formula, space group, system, theory, remark, "adsorption energy ΔE_ads of CH4 dissociated into neighboring fragments, calculated with r2SCAN [eV]"
Ca2IrGa3, P63/mmc, (10-10) surface, r2SCAN, "on (10−10), next to Ca and Ga", -0.30